Calculated properties

Ti4C3 [R3m, no. 160] (under uniaxial strain of +2% in the [0001] direction) was studied in LDA, where its theoretical band-gap energy equals 0.0 eV.
Mo2WNbGe8 [Pmmm, no. 47] (under uniaxial strain of +1% in the [100] direction) was studied in LDA, where its theoretical band-gap energy equals 0.0 eV.